Simulation summary

DFT-r2SCAN predicts that Si (space group Fd$\bar{3}$m, no. 227) (sheared along [110] on (001), cell otherwise free to relax) has a strain along the plane normal under 1.4% shear of 0.0 %, a strain along the plane normal under 3.5% shear of 0.1 %, a strain along the plane normal under 7% shear of 0.3 %, a strain along the plane normal under 10.5% shear of 0.8 %, a strain along the plane normal under 14% shear of 1.3 % and a strain along the plane normal under 17.5% shear of 1.7 %.